Task: estimate the DFT-r2SCAN result for a boron interstitial defect in 4H-SiC (space group P6_3mc, no. 186) (net magnetization 1 μB (q = 0), 0 μB (q = -1)) (remark: one charge is never the lowest (negative U); such energies were too low in their lab check).
Answer: E_opt (vertical), electron photoionization to the conduction band from charge -1 1.35 eV and vertical photoluminescence energy for hole capture at charge -1 1.25 eV